We ran BEEF-vdW on the (101̄0) facet of La₃IrPd₂Sn₃ (space group P6̄2m) (6.5 Å thick film) and found that its work function Φ is 2.93 eV.
When the (100) facet of BaCuGe₃ (space group I4mm) (6.8 Å thick film) is calculated with HSE, the calculated VBM–CBM gap is 0.00 eV.
When the (001) facet of Co₈Au (space group I4/mmm) (5.3 Å thick film) is calculated with HISS (remark: doubtful: the run may have ended in a false, metastable or unconverged electronic or spin state), the work function Φ is 4.23 eV.
When neutral antisite molybdenum on the titanium sublattice (next to 11 Mo and 3 Ti) in Ti₃Mo₁₃ (space group Amm2) (32-atom supercell, Ti-rich conditions) is calculated with MACE-MPA-0 (machine-learned potential), the energy of formation is 0.33 eV.
We ran vdW-DF-cx on strontium at the bismuth position (6-fold site) in pilsenite (Bi₄Te₃) (1 of 16 replaced) (remark: doubtful: it includes the strain energy of another functional's geometry) and found that its substitution energy is -2.59 eV.
We ran r²SCAN on the (110) facet of SrSc₄Ni₅ (space group P4/mmm) (9.0 Å thick film) and found that its work function Φ is 3.09 eV.
We ran MACE-MPA-0 (machine-learned potential) on Sc3S2 (space group R-3m) and found that its E_form is -1.51 eV atom⁻¹.
We ran r2SCAN+D3(BJ)-ATM on the neutral oxygen vacancy in tausonite (strontium titanium oxide) (40-atom supercell, referenced to the pure elements) (remark: doubtful) and found that its energy of formation is 6.03 eV.
When tantalum at the zirconium position (site 1 of 2) in HfZr₆In (space group P6̄m2) (5.56% Ta-doped) is calculated with r²SCAN, the cell length a is 6.374 angstrom, the lattice parameter c is 5.145 angstrom, the avg. dopant–NN distance (12 neighbors) is 3.136 angstrom and the change in average atomic volume is -1.125 %.
We ran LAK on a neutral Cu-on-Ir antisite in IrCuO4 (space group I41md) (24-atom cell, from the pure elements) (remark: doubtful: it includes the strain energy of another functional's geometry) and found that its energy of formation is 2.67 eV.
We ran GGA-PBEsol on Nb4Ru5Ni (space group C2/m) and found that its mean density of states in a window of roughly ±0.2 eV centred on E_F is 0.696 states/eV per atom.
When the (100) facet of Y₂CuSe (space group Cmcm) (3.9 Å thick film) is calculated with r²SCAN, the mean density of states in a window of roughly ±0.2 eV centred on E_F is 1.035 states/eV per atom.
When Sr₂OPo (space group P4/nmm) is calculated with r²SCAN, the harmonic average of the effective mass of holes over crystal directions is 0.621 m_e.
When LuTi15Co16 (space group Fm-3m) is calculated with PBEsol+DMFT, the largest paramagnetic-state d-shell local moment at long times is 0.507 μ_B and the maximum instantaneous local moment of a d shell is 1.623 μ_B.
When MgNbRuAl (space group F4̄3m) is calculated with optB86b-vdW, the calculated widest DOS gap near the Fermi level E_F is 0.332 eV and the calculated energy gap between occupied and unoccupied states is 0.332 eV.
When BaAu₂SnSeS₃ (space group P1) is calculated with HSE, the ρ_calc is 6.101 g/cc, the nearest-neighbor distance averaged over all atoms is 2.467 angstrom, the cell length a is 6.655 angstrom, the unit-cell edge length b is 6.687 angstrom, the lattice parameter c is 6.615 angstrom and the average distance d_avg from S to the 2 nearest atoms is 2.373 angstrom.